Simulation summary

crystal	system	functional	remark	W 4f7/2 binding energy (referenced to the Fermi level, calibrated to one measured line) [eV]	W 4f7/2 binding energy shift relative to the substrate peak [eV]
W(110), with half a layer of O in threefold hollows (2×1)	surface W atom (bonded to H, O and 10 W; 1.2 Å below the adsorbate-free surface's top heavy atom) beside the adsorbed product of the step SiH3(NiPr2) → SiH3* + NiPr2*, coverage 0.88 per nm²	RPBE ΔSCF on r²SCAN+rVV10 geometries	its lab check passed, but had no case like this; the product may have lower forms	31.42	0.03